First-principles data

PBEsol ΔSCF on r²SCAN+rVV10 geometries predicts that a C atom (bonded to 2 H and O, and to O of the surface) of intact adsorbed HCHO on hydroxylated monoclinic HfO2(-111) surface (2.3 terminal OH/nm², 2.3 bridging OH/nm²) (adsorbate coverage of 0.76 per nm²) (remark: its lab check passed, but had no case like this; a bond of the surface opens) has a C 1s core ionization energy (relative to the vacuum level of the surface with no adsorbate, calibrated using one experimental peak) of 292.33 eV.